Simulation summary

Calculations on NiPtF6 (R-3, No. 148) with r2SCAN+U yield an average nickel spin moment with its induced spin polarisation included of 2 μ_B. Calculations on Fe2AlSi (Fm-3m) with DFT-r2SCAN yield an average iron spin moment with its induced spin polarisation included of 0.17 μ_B.